First-principles data

We ran r2SCAN on tetragonal GaAl₃Y₂La₂ [P4̄m2] and found that its D(E) averaged from about 0.4 eV below to about 0.4 eV above EF is 0.413 states/eV per atom and its ΔE_mix vs. Fm3̄m LaYAl₂ and Fm3̄m LaYGa₂ is 6.113 meV/atom.